Computed values

Crystal & Space group & Case & Method & Remark & Result \\
\hline
Hf$_{4}$MnFe$_{3}$ & #123 & - & DFT (PBEsol) & - & formation energy per atom -0.33 eV/atom \\
Sn$_{4}$GeTe$_{5}$ & #79 & +3% biaxial strain in the (001) plane, other dimensions held & r2SCAN meta-GGA & - & direction-averaged hole mass m$_{h}$ (harmonic mean) 0.153 m_e; ΔE vs. the undeformed cell 19.29 meV per atom; average of the two in-plane principal stresses (tension taken as positive) 3.032 GPa \\
SrTiF$_{6}$ (strontium hexafluorotitanate) & #166 & - & r2SCAN meta-GGA & - & effective mass of electrons 5.05 m_e \\
HfZrTaS6 & P3m1 & on the lattice of HfZrTaSe6 & r2SCAN meta-GGA & - & density of electronic states g(E) within roughly 0.2 eV on either side of the Fermi level 0.287 states/eV per atom \\
RhPdNi$_{2}$Ge$_{2}$ & #99 & - & MACE-MPA-0 (machine-learned potential) & without LO-TO splitting & ω$_{max}$(Γ) 269 cm-1 \\
Mg$_{2}$HgZnSeTe$_{3}$ & #25 & - & HSE06 hybrid DFT & - & atomic volume 31.2 Å3/atom \\
Na$_{2}$SeS & #186 & -0.8% biaxial strain in the (10-10) plane & PET-OMat-S (machine-learned potential) & - & atomic volume 24.1 Å3/atom \\
C$_{14}$H$_{12}$F$_{4}$At$_{2}$N$_{2}$ & #14 & - & DFT-LDA & - & atomic volume 11.2 Å3/atom \\
CaZnO$_{2}$ & #59 & +2.4% biaxial strain in the (001) plane, other dimensions held & HSE06@PBE & - & calculated smallest direct gap 4.230 eV \\
Ga$_{4}$Al$_{2}$PSb$_{5}$ & #156 & +2.25% uniaxial strain along [1-100], other dimensions held & SevenNet-0 (machine-learned potential) & - & ΔE vs. the undeformed cell 3.116 meV per atom; uniaxial tensile stress (negative in compression) 1.530 GPa \\
Sn$_{3}$Ge$_{5}$S$_{8}$ & #8 & Cm order with 12% unlike pairs & HSE06 hybrid DFT & - & calculated E$_{gap}$ 0.00 eV \\
Ca$_{7}$In$_{3}$O$_{2}$ & #65 & at 1.5 GPa & r2SCAN meta-GGA & - & cell length a 4.773 Å; unit-cell parameter b 23.68 Å; c lattice constant 4.893 Å; ρ 3.945 g/cc; mean NN distance 2.590 Å; min. O–1NN distance 2.325 Å \\
Ti2BiSb3 & Fmm2 & +1% biaxial strain in the (001) plane & GAM & - & atomic volume 22.4 Å3/atom \\
CrPd6Au2 & C2/m & - & PBEsol+DMFT & not the ground state & largest persistent d-electron local moment in the paramagnet 4.226 μ_B; largest instantaneous d-shell magnetic moment 4.330 μ_B; effective mass enhancement 1.885 \\
HfTiNbGa & P4mm & - & HSE06 hybrid DFT & - & C$_{13}$ 94.51 GPa; C$_{33}$ 167.4 GPa; C$_{44}$ 77.55 GPa; Poisson's ratio ν$_{H}$ in the Hill approximation 0.362 \\
CoNiSi4 & Pmmn & +3% biaxial strain in the (100) plane, other dimensions held & MACE-MPA-0 (machine-learned potential) & - & ΔE vs. the undeformed cell 27.20 meV per atom; average of the two in-plane principal stresses (tension taken as positive) 9.937 GPa \\
CoAgAl & #156 & - & PBEsol+DMFT & - & largest persistent d-electron local moment in the paramagnet 1.360 μ_B; largest instantaneous d-shell magnetic moment 1.792 μ_B; effective mass enhancement 3.201 \\
BaAgSeF & #129 & - & DFT (PBEsol) & - & effective mass of electrons 0.28 m_e \\
BaTaIrO$_{6}$ & #149 & - & MACE-MPA-0 (machine-learned potential) & - & lowest optical phonon frequency at Γ (imaginary shown as negative) 73.16 cm-1 \\
C$_{10}$H$_{18}$Br$_{2}$N$_{4}$S$_{2}$Sn & #2 & at 1 GPa & DD-PBE0 & - & calculated smallest direct gap 5.614 eV \\
W$_{2}$CoAg & #25 & at 4 GPa & BEEF-vdW & - & atomic volume 14.8 Å3/atom \\
rocksalt scandium nitride & #225 & +1% biaxial strain in the (001) plane & r2SCAN meta-GGA & - & lowest optical phonon frequency at Γ (imaginary shown as negative) 273.4 cm-1 \\
Ni$_{3}$Li & #25 & - & r2SCAN meta-GGA & - & K$_{0}$ 144 GPa \\
CaZn & #221 & - & TPSS & doubtful: it includes the strain energy of another functional's geometry & formation energy per atom -0.19 eV/atom \\
Pt$_{4}$NiAg & #123 & spins alternating (001) planes & BEEF-vdW & - & density of electronic states g(E) within roughly 0.4 eV on either side of the Fermi level 1.135 states/eV per atom; largest on-site spin moment 0.810 μ_B \\
BaNb2O6 & Pmma & +1.6% biaxial strain in the (010) plane & EV93 & doubtful: the result may have an error that comes from the set-up or the analysis & effective mass of electrons 0.66 m_e \\
ZnV$_{2}$Se$_{4}$ & #12 & +1.5% biaxial strain in the (001) plane & r2SCAN meta-GGA & - & longest Se bond length in the first coordination shell 2.785 Å; relative change in the (001) interplanar spacing -1.008 % \\
NbPt$_{2}$SSe$_{5}$ & #156 & at 3 GPa & r2SCAN+D3(BJ) & - & atomic volume 19.9 Å3/atom \\
VTl$_{2}$F$_{4}$ & #139 & -3% biaxial strain in the (110) plane & DFT (PBEsol) & - & atomic volume 16.2 Å3/atom \\
In2GaAl2Sb5 & I-4m2 & - & r2SCAN meta-GGA & - & direction-averaged hole mass m$_{h}$ (harmonic mean) 0.108 m_e; Voigt–Reuss–Hill shear modulus 27.69 GPa; E$_{VRH}$ 70.14 GPa; C$_{11}$ 92.75 GPa; C$_{12}$ 20.57 GPa \\
Sn6H16O4P2 & P-1 & - & vdW-DF3-opt1 & - & calculated E$_{gap}$ 1.97 eV \\
CaCdPH & R-3m & on the lattice of CaZnPH & DFT (PBEsol) & doubtful: the gap is so narrow that the bands may be inverted & effective mass of electrons 0.51 m_e \\